{"compound": "BN", "space_group": "F-43m", "system": "Sb on B's site, charge +1, 1 unpaired electron, no free-carrier scattering", "method": "HSE06 (partly with r2SCAN force constants) + T-matrix and Boltzmann transport", "remark": "the same calculation in r2SCAN missed its lab check on dopants that give free carriers; the defect's scattering is probably a little low; leaves out scattering by the defect's spin or reorientation; from a small supercell, whose images affect the defect strongly", "lattice thermal conductivity (LTC) with 1 × 10^17 defects/cm^3 at room temperature [W/mK]": 897, "lattice component of the thermal conductivity at room temperature with 1 × 10¹⁸ defects per cm³ [W/mK]": 851, "phonon thermal conductivity at room temperature and a defect density of 1 × 10¹⁹ cm⁻³ [W/mK]": 664, "300 K lattice thermal conductivity at a defect density of 1E20 cm-3 [W/mK]": 282, "lattice thermal conductivity at room temperature for a defect concentration of 1 × 10²¹ cm⁻³ [W/mK]": 70.9}
{"compound": "one Mn atom on free-standing pristine monolayer 1T-HfSe2", "system": "at the transition state for passing through", "method": "r2SCAN+rVV10", "sheet distortion energy (E_dist) [eV]": 2.71}
{"compound": "vapor-phase conversion of RhH(CO)4 and CH3 into Rh(CO)4 and CH4 by an abstraction mechanism", "method": "PBE0-D3(BJ)//ωB97X-D3(BJ)", "remark": "the same calculation in ωB97M-V missed its lab check on transition metals' reaction enthalpies", "heat of reaction ΔH at 298 K [kJ mol⁻¹]": -155.5}
{"compound": "amorphous SiO2 slab with an areal density of 4.1 OH per nm²", "system": "etch step (*O)2SiF2 + HF(g) + HF(g) → (*O)SiF3 + *OH + HF(g) (HF breaking the Si-O back bond, with a second HF as the proton's relay), site with one Si atom initially bonded to two F (1.58, 1.58 Å) and two O (1.59, 1.61 Å), 1.45 nm² surface cell", "method": "ωB97M-V//r2SCAN+rVV10", "remark": "r2SCAN+rVV10 missed its lab check on barriers; one patch of a glass that a learned potential made; one site of one small amorphous model; the reference surface relaxed to a lower form; the surface is metastable, as it has a lower form", "activation energy from the adsorbed state [eV]": 0.94, "relative energy of the transition state, with the separated reactants as zero [eV]": -0.06, "reverse activation barrier relative to the adsorbed products [eV]": 0.87}
{"compound": "H_i near the a-HfO2/a-In3GaZn2O8 interface", "system": "6.3 Å from interface 1 in a-In3GaZn2O8, bonded to 1 O for q = +1 and to 2 In for q = -1", "method": "TASK", "remark": "one site in one model; one charge is only metastable; the same calculation in HSE06 missed its lab check", "defect level (+1/0) above EV of a-In3GaZn2O8 [eV]": 4.16}
{"compound": "F⁻ production by DEA to gas-phase SiF2Br with SiFBr as the neutral fragment", "method": "CCSD(T)//ωB97X-D3(BJ)", "remark": "not checked against measurements", "Eth (thermochemical, 0 K) [eV]": 1.25}
{"compound": "polar orthorhombic ZrO2 (space group Pca2_1) with 12.5% of the cations replaced by Gd and 12.5% by Ta", "system": "all stresses relaxed to zero, one SQS model Zr24Gd4Ta4O64, homogeneous (not domain-wall) switching with polar and spacer layers swapped", "method": "r²SCAN", "remark": "the same calculation in r2SCAN+rVV10 missed its lab check; real films switch at far lower fields", "forward intrinsic coercive field (maximum-slope estimate from the switching path) [MV/cm]": 5.1, "theoretical intrinsic coercivity from the steepest slope of the polarization-reversal path, backward [MV/cm]": 8.4}
{"compound": "a-InGaZnO (In:Ga:Zn = 1:3:2)", "system": "O atom (bonded to 2 Ga and 1 Zn at 1.82 to 2.04 Å), defect-free quenched configuration #2", "method": "r2SCAN with semicore states", "remark": "such values missed their lab check; a learned potential made the glass", "nuclear quadrupole coupling constant C_Q of ¹⁷O [MHz]": 5.97}
{"compound": "CH4* on W(110)", "method": "rev-vdW-DF2", "adsorbate C–H bond length [angstrom]": 1.10}
{"compound": "AlMeCl2 adsorbed on fluorinated monoclinic HfO2(-111), with 18.3 F per nm²", "system": "coverage 0.76 per nm², intact", "method": "rev-vdW-DF2//r2SCAN+rVV10", "remark": "not checked against measurements; counts from the monomer, though the vapour can be largely dimers; the surface is metastable, as it has a lower form; a bond of the surface opens", "Ead (negative values indicate attraction to the surface) [eV]": -1.33}
{"compound": "AlN (wurtzite), Mg content 12.5% and Mo content 4.17% of cation sites", "system": "σ = 0, single SQS configuration, Al40Mg6Mo2N48", "method": "LDA", "remark": "the same calculation in r2SCAN+rVV10 missed its lab check", "εxx^∞ (x ⊥ c)": 5.07, "electronic dielectric constant along [0001]": 5.62}
{"compound": "silicon dangling bond with two Si neighbors and one O neighbor, near the interface between Si(001) and SiO2", "system": "1.2 Å into the Si from interface 1, total charge 0, reaction: Si-H → H in one of that atom's back bonds", "method": "HSE06 + transition-state theory with a kT/h prefactor", "remark": "one path at one site in one model; this method missed its lab check", "order of magnitude, log10(k/s⁻¹), of the forward rate with zero-point vibrational energy correction at 125 °C": -12.8, "order of magnitude, log10(k/s⁻¹), of the forward rate with zero-point vibrational energy correction at 400 °C": -2.1}